[r²SCAN] Ba2Fe2Si2C in C2/m, No. 12: electronic density of states at the Fermi level N(EF) = 0.51 per eV per atom
[r²SCAN] Rh2SbTe in P-6m2, No. 187: electronic density of states at the Fermi level N(EF) = 0.52 per eV per atom
[r²SCAN] Fe2Si (diiron silicide) in Cmcm, No. 63: electronic density of states at the Fermi level N(EF) = 0.68 per eV per atom
[r²SCAN] CaNi6P4 in P-6m2, No. 187: electronic density of states at the Fermi level N(EF) = 0.48 per eV per atom
[r²SCAN] Ba3Ag2Al7 in R-3m: electronic density of states at the Fermi level N(EF) = 0.43 per eV per atom
[r²SCAN] MgIrPtZn in F-43m, No. 216: electronic density of states at the Fermi level N(EF) = 0.27 per eV per atom
[r²SCAN] Ti2V4Si3C3 in C2/c, No. 15: electronic density of states at the Fermi level N(EF) = 0.53 per eV per atom
[r²SCAN] RaSrN4 in C2, No. 5: electronic density of states at the Fermi level N(EF) = 0.25 per eV per atom
[r²SCAN] CaLa3Rh2 in C2/m, No. 12: electronic density of states at the Fermi level N(EF) = 0.78 per eV per atom
[r²SCAN] YFe2B2 in P-1, No. 2: electronic density of states at the Fermi level N(EF) = 0.49 per eV per atom
[r²SCAN] LaMg8Ni4 in I4/mmm, No. 139: electronic density of states at the Fermi level N(EF) = 0.63 per eV per atom
[r²SCAN] AgAu3Al in P21/c: electronic density of states at the Fermi level N(EF) = 0.28 per eV per atom
[r2SCAN+U+rVV10] FeIBr5 in C2/c: electronic density of states at the Fermi level N(EF) = 0.23 per eV per atom
[r²SCAN] Ca2PdPt4Sb3 in P-4m2, No. 115: electronic density of states at the Fermi level N(EF) = 0.47 per eV per atom
[r²SCAN] CaLaAl in R-3m, No. 166: electronic density of states at the Fermi level N(EF) = 0.15 per eV per atom
[r²SCAN] Ta7Nb5 in Cmmm, No. 65: electronic density of states at the Fermi level N(EF) = 1.33 per eV per atom